DFT results

With revTPSS, we obtain for Zn4S2SeTe (I-4) a hole effective mass (harmonic mean over directions) of 0.338 m_e.
Calculations on ordered GaTe0.5S0.5 (P63mc) with rev-vdW-DF2 yield a hole effective mass (harmonic mean over directions) of 0.382 m_e.
Calculations on zircon-type VGdO4 with PBEsol (remark: doubtful) yield a hole effective mass (harmonic mean over directions) of 5.544 m_e.
With r2SCAN, we obtain for GaAgSeS (P-4m2) ((2,2) superlattice) (remark: doubtful) a hole effective mass (harmonic mean over directions) of 0.937 m_e.
Calculations on LuYH2ClI3 (P3m1) ((1,1) superlattice) with r²SCAN+D3(BJ) yield a hole effective mass (harmonic mean over directions) of 1.345 m_e.
With OFR2, we obtain for Au3K2CsAs2 (R-3m) a hole effective mass (harmonic mean over directions) of 0.550 m_e.
With LDA, we obtain for InCl (Fm-3m) a hole effective mass (harmonic mean over directions) of 0.208 m_e.
With r2SCAN, we obtain for Ca6S5 (C2/m) (remark: doubtful) a hole effective mass (harmonic mean over directions) of 2.201 m_e.